1. reaction SiClOC(CH3)(CHC(CH3)(O))* → acac* + SiCl* on Sc/Si-terminated ScSi(010) (axes c < a < b), acac: acetylacetonate: rev-vdW-DF2 (remark: not checked against measurements; the program warned about an electronic state; a bond is so stretched that an adsorbate may be little more than its pieces) reaction energy for separately adsorbed reactants and products -0.53 eV
2. I atom transfer from adsorbed SiBrI2 to the Si-terminated (112) surface of tetragonal WSi2, leaving SiBrI*: r²SCAN+rVV10//rev-vdW-DF2 (remark: not checked against measurements) reaction energy for separately adsorbed reactants and products -0.62 eV
3. a-SiO2 (4.1 OH/nm²), reaction O-H* + SiH3(NSi2H6) → O-SiH2(NSi2H6)* + H2, 1.45 nm² cell: r²SCAN+rVV10 (remark: not checked against measurements; one patch of a glass that a learned potential made; the slab has a lower form) reaction energy from the separated reactants to the adsorbed products -1.41 eV, reaction energy between isolated reactants and isolated products -1.36 eV, desorption energy of the gaseous by-product 0.05 eV
4. formation of Mo(NH)F4* and F* from Mo(NH)F5* on the Mo/N-terminated β-Mo2N(001) slab: RPBE//rev-vdW-DF2 (remark: this method puts whole depositions too far uphill) reaction energy for separately adsorbed reactants and products -2.09 eV
5. H-passivated Si(110) with a single H bonded to every outermost Si atom, reaction Si-H* + Si2H6 → Si-SiH3* + SiH4, 1.25 nm² cell: ωB97M-V//r²SCAN+rVV10 (remark: not checked against measurements) reaction energy from the separated reactants to the adsorbed products -0.44 eV, reaction energy between isolated reactants and isolated products -0.25 eV, desorption energy of the gaseous by-product 0.19 eV
6. H/Si(001)-(2×1), H-covered everywhere but the reaction site, reaction B2H6(g) → BH3* + BH3(g) (dissociative adsorption; one BH3 stays on the C atom) at the two atoms of one dimer (bare Si and bare C), 2.36 nm² cell: HSE06-D3(BJ)//r²SCAN+rVV10 (remark: not checked against measurements; other bonds change too) energy of the separated products relative to the separated reactants -0.60 eV
7. H transfer from NH3* to hfac* to form Hhfac* and NH2* on the Rh(111) surface, Hhfac: hexafluoroacetylacetone (enol), hfac: hexafluoroacetylacetonate: rev-vdW-DF2 (remark: not checked against measurements) reaction energy for separately adsorbed reactants and products 0.20 eV
8. the reaction Mo(acac)* + O* → Mo* + CH3C(O)2CHC(CH3)O* on Mo(321), acac: acetylacetonate: r²SCAN+rVV10//rev-vdW-DF2 (remark: this method puts whole depositions too far uphill) reaction energy for separately adsorbed reactants and products 1.42 eV